Calculated properties

HISS gives titanium-site molybdenum in rutile TiO$_2$ (net spin 2 μB at charge 0 and 3 μB at charge -1, in a metastable form at charge 0) (remark: depends on the cell's size) a mass-weighted displacement ΔQ between the charge states (0/-1) of 1.20 amu^½ Å and a largest displacement of an atom between the charge states (0/-1) of 0.10 Å. optB88-vdW//rev-vdW-DF2 gives Al(CH3CH(CH2)CH3)2(dmap) adsorbed on Al-terminated NiAl(100) (dmap: 1-dimethylamino-2-propoxide) (remark: the same calculation in rev-vdW-DF2 missed its lab check) an adsorption energy (negative if bound) of -2.82 eV and a formation energy (against Al(s), CH4(g), H2O(g), NH3(g) and H2(g)) of 4.91 eV. optB88-vdW//rev-vdW-DF2 gives the surface reaction BH$_3$_ads → BH$_2$_ads + H_ads on Mo(321) with 7.2 × 10¹⁴ cm⁻² of preadsorbed Cl (1.11 nm² cell) (remark: the same calculation in rev-vdW-DF2 missed its lab check on clean surfaces' barriers; the layer rearranges into a higher form than its reference, and a lower one may exist; the top lies below the separated reactants or products) an activation barrier from the adsorbed reactant of -0.01 eV, a reverse activation barrier from the separately adsorbed products of 0.45 eV and an energy of the transition state less that on the clean surface, both relative to the gas of 0.54 eV. r²SCAN gives a Zn atom (bonded to 4 O; to 5 O without the defect; 3.02 Å from the defect) at interstitial H (charge -1; as a hydroxyl; nearest metals Zn at 2.4 Å, Zn at 2.4 Å, Ga at 2.8 Å, In at 2.9 Å and Ga at 3.0 Å) in amorphous In-Ga-Zn oxide (In:Ga:Zn = 2:1:1) (remark: not checked against measurements; a learned potential made the glass; it may ionize in a larger cell; metals trap two of the electrons, and in HSE06 such forms are almost never as stable as charge +1; without the cell's charged background, about 0.2 eV higher per unit of positive charge; with the core hole its sign may differ) an initial-state Zn 1s binding-energy shift (relative to its element's mean in the defect-free film) of -0.20 eV and an initial-state Zn 1s binding-energy shift (relative to the same atom without the defect) of 0.08 eV. HSE predicts that nitrogen-site oxygen neighboring nitrogen-site carbon in wurtzite AlN (charge +1, spin 1/2, about C1 symmetry) has a net spin on all the Al atoms of 0.14 electrons, a net spin on all the C atoms of 0.61 electrons, a net spin on all the N atoms of 0.25 electrons and a net spin on all the O atoms of 0.00 electrons. r2SCAN+rVV10 with HSE06 band edges predicts that interstitial tantalum in antimonselite (Sb$_2$Se$_3$) (remark: a lower state may be missing; the guest may have taken a host atom's site; spin-orbit coupling matters here, and is left out; less sure for a partly filled d or f shell; an unsure finite-size correction) has a transition level above valence band (+5/+2) of 0.74 eV and a transition level below conduction band (+5/+2) of 0.67 eV. r²SCAN predicts that a Ga atom (bonded to 4 O; 3.77 Å from the defect) at an O vacancy (charge +2; the missing O was bonded to 2 Ga and 1 Zn; nearest metals Ga at 2.0 Å, Zn at 2.2 Å, Ga at 2.2 Å, Ga at 2.9 Å and Ga at 2.9 Å) in amorphous indium gallium zinc oxide with an atomic ratio of In:Ga:Zn = 1:3:2 (remark: such values missed their lab check; a learned potential made the glass) has a quadrupole coupling C_Q of ⁷¹Ga of 21.7 MHz and a field-gradient asymmetry η of 0.31. RPBE gives a single vanadium atom on the (111) face of aluminum (remark: the same calculation in r2SCAN+rVV10 missed its lab check on barriers) a hopping diffusion barrier in the easiest direction of 0.082 eV. PBEsol ΔSCF on r2SCAN+rVV10 geometries gives a surface Pd atom (bonded to 9 Pd, and to Ru of the adsorbate; 0.1 Å above the adsorbate-free surface's top heavy atom; one of 2 alike) beside intact adsorbed Ru(EtCp)2 on pristine palladium (111) substrate (coverage 0.95 per nm²) (remark: its lab check passed, but had no case like this; partly dissociated, with a bond stretched by over 18%) a core-level Pd 3d5/2 binding energy (from the Fermi level, calibrated to one measured line) of 335.08 eV and a core-level Pd 3d5/2 binding-energy shift (relative to the substrate's own line) of 0.00 eV. HSE gives gallium-site hafnium neighboring gallium-site beryllium in beta-Ga$_2$O$_3$ [C2/m] (in its lowest form at each charge) (remark: the supercell may bias an open shell's anisotropy; not checked against measurements) a lowest principal value of the elastic dipole (positive if it expands the crystal) (charge +1, Fermi level at the valence band top) of 0.0 eV, a middle principal value of the elastic dipole (positive if it expands the crystal) (charge +1, Fermi level at the valence band top) of 0.8 eV and a highest principal value of the elastic dipole (positive if it expands the crystal) (charge +1, Fermi level at the valence band top) of 4.2 eV. RPBE//r2SCAN+rVV10 gives the reaction O-Mn(C5H5)* + H2S → O-Mn(SH)* + CpH (co-reactant's ligand exchange; following O-H* + MnCp2 → O-Mn(C5H5)* + CpH; the grafted Mn is bonded to one O and one OH of the surface) on α-cristobalite SiO$_2$(101) with single silanols (one OH per surface Si) at 4.9 per nm² (1.63 nm² cell) (remark: r2SCAN+rVV10 missed its lab check on barriers; the reference surface isn't in its lowest form; the reference surface relaxed to a lower form) an activation barrier (from the adsorbed state) of 0.12 eV, a transition-state energy (relative to the separated reactants) of 0.19 eV, a reverse barrier (from the adsorbed products) of 0.71 eV and an overall barrier (largest rise from any state to a later one, desorption included) of 0.19 eV. r²SCAN predicts that an H atom (neighbours Zn at 1.64 Å (which has 2 O), In at 2.01 Å (4 O); nearest O at 2.74 and 2.80 Å) at an O vacancy holding one H (charge 0; as H on metal; the missing O was bonded to 1 In and 2 Zn; nearest metals Zn at 1.5 Å, Zn at 2.2 Å, In at 2.3 Å, Ga at 3.0 Å and Zn at 3.4 Å) in InGaZnO$_4$ (amorphous, low density, 5.53 g/cm³) (remark: a learned potential made the glass; it may ionize in a larger cell; this form is never the stable one in HSE06) has a net s spin on the atom (in its PAW sphere) of 0.037 electrons.